Simulation summary

Boltzmann transport with scattering in proportion to the density of states (r²SCAN's bands fitted to HSE06's, with spin-orbit coupling) run on ordered BeGe0.5Si0.5P2 (space group I-4), temperature: 600, bands: hse06, doping: 21 finished: thermopower at 600 K for electron doping of 10²¹ cm⁻³ in the DOS scattering model = -37 μV K⁻¹, thermopower at 600 K for hole doping of 10²¹ cm⁻³ in the DOS scattering model = 53 μV K⁻¹
Boltzmann transport with scattering in proportion to the density of states (r²SCAN's bands fitted to HSE06's, with spin-orbit coupling) run on zincblende Ge0.5Si0.5 (space group F-43m) finished: thermopower at 600 K for electron doping of 10²¹ cm⁻³ in the DOS scattering model = -38 μV K⁻¹, thermopower at 600 K for hole doping of 10²¹ cm⁻³ in the DOS scattering model = 35 μV K⁻¹
Boltzmann transport with scattering in proportion to the density of states (r²SCAN's bands fitted to HSE06's, with spin-orbit coupling) run on cesium metatitanate (space group Cmcm) finished: thermopower at 600 K for electron doping of 10²¹ cm⁻³ in the DOS scattering model = -33 μV K⁻¹, thermopower at 600 K for hole doping of 10²¹ cm⁻³ in the DOS scattering model = 161 μV K⁻¹